First-principles data

Compound & Case & Functional & Remark & Result \\
\hline
amorphous Ga-Zn-O with Ga:Zn = 1:2 & O atom (bonded to 1 Ga and 2 Zn; 2.90 Å from the defect) at interstitial H (charge +1; as a hydroxyl; nearest metals Zn at 2.2 Å, Ga at 2.5 Å, Zn at 2.5 Å, Zn at 2.9 Å and Ga at 3.0 Å) & HSE06 on r2SCAN geometries & such values missed their lab check; a learned potential made the glass & ¹⁷O quadrupolar coupling constant C_Q 4.64 MHz \\
amorphous indium gallium zinc oxide with an atomic ratio of In:Ga:Zn = 2:1:3 & O atom (bonded to 2 Ga and 1 Zn; 1.84 Å from the defect) at an O vacancy (charge +2; the missing O was bonded to 1 Ga and 3 Zn; nearest metals Zn at 2.2 Å, Ga at 2.2 Å, Zn at 2.2 Å, Zn at 2.6 Å and Ga at 3.2 Å) & DFT (r2SCAN) & such values missed their lab check; a learned potential made the glass; includes a lasting rearrangement of the glass & ¹⁷O quadrupolar coupling constant C_Q 4.45 MHz; asymmetry parameter of the nuclear quadrupole interaction 0.54 \\
amorphous In-Ga-Zn oxide (In:Ga:Zn = 3:1:1) & O atom (bonded to 2 In and 2 Zn; 3.91 Å from the defect) at an O vacancy with one H 2.9 Å away (charge -1; as H on metal; the missing O was bonded to 2 In, 1 Ga and 1 Zn; the metals nearest to the vacant site are In at 1.4 Å, Ga at 1.7 Å, In at 2.5 Å, Zn at 2.5 Å and In at 3.6 Å) & LAK on r2SCAN geometries & such values missed their lab check; a learned potential made the glass; metals trap two of the electrons, and in HSE06 such forms are almost never as stable as charge +1 & ¹⁷O quadrupolar coupling constant C_Q 1.15 MHz \\
amorphous In-Ga-Zn oxide (In:Ga:Zn = 1:1:4) & O atom (neighbours Zn at 1.88 Å (which has 4 O), Zn at 1.92 Å (4 O), In at 2.27 Å (6 O), Zn at 2.47 Å (4 O); 2.57 Å from the defect) at an O vacancy with one H 2.9 Å away (charge -1; as H on metal; the missing O was bonded to 4 Zn; the metals nearest to the vacant site are Zn at 1.1 Å, Zn at 1.6 Å, Zn at 2.2 Å, Zn at 3.2 Å and Zn at 3.3 Å) & DFT (r2SCAN) & such values missed their lab check; a learned potential made the glass; metals trap two of the electrons, and in HSE06 such forms are almost never as stable as charge +1; includes a lasting rearrangement of the glass & ¹⁷O quadrupolar coupling constant C_Q -1.09 MHz; asymmetry parameter of the nuclear quadrupole interaction 0.34 \\
amorphous In-Zn-O with In:Zn = 2:1 & O atom (bonded to 3 In and 1 Zn at 1.95 to 2.26 Å), defect-free quenched configuration #6 & LAK on r2SCAN geometries & such values missed their lab check; a learned potential made the glass & ¹⁷O quadrupolar coupling constant C_Q 2.14 MHz \\
amorphous indium gallium zinc oxide with an atomic ratio of In:Ga:Zn = 2:1:2 & O atom (bonded to 1 In and 3 Zn at 1.95 to 2.10 Å), defect-free quenched configuration #5 & LAK on r2SCAN geometries & such values missed their lab check; a learned potential made the glass & ¹⁷O quadrupolar coupling constant C_Q 1.89 MHz \\
amorphous indium gallium zinc oxide with an atomic ratio of In:Ga:Zn = 1:3:6 & O atom (bonded to 1 Ga and 2 Zn; 2.62 Å from the defect) at an O vacancy holding two H (charge +2; as one H on metal and a hydroxyl; the missing O was bonded to 1 Ga and 3 Zn; nearest metals Ga at 1.6 Å, Zn at 2.1 Å, Zn at 2.1 Å, Zn at 2.6 Å and In at 3.4 Å) & HSE06 on r2SCAN geometries & such values missed their lab check; a learned potential made the glass & ¹⁷O quadrupolar coupling constant C_Q -5.00 MHz \\
amorphous indium gallium zinc oxide with an atomic ratio of In:Ga:Zn = 10:1:1 & O atom (bonded to 4 In; 2.96 Å from the defect) at interstitial H (charge +1; as a hydroxyl; nearest metals Zn at 2.5 Å, In at 2.8 Å, In at 2.9 Å, In at 3.0 Å and In at 3.0 Å) & DFT (r2SCAN) & such values missed their lab check; a learned potential made the glass; the structure isn't a minimum in HSE06; includes a lasting rearrangement of the glass & ¹⁷O quadrupolar coupling constant C_Q -2.56 MHz; asymmetry parameter of the nuclear quadrupole interaction 0.65 \\